Computed values

- Al on the Si sublattice at the Σ5 (310)[001] symmetric tilt GB of NiSi<sub>2</sub> with the fluorite structure, replacing Si at the most compressed boundary site, coverage of one solute atom per 0.92 nm²: r²SCAN (remark: not checked against measurements) energy change on moving the solute from a substitutional site in bulk NiSi<sub>2</sub> to the segregation site 0.28 eV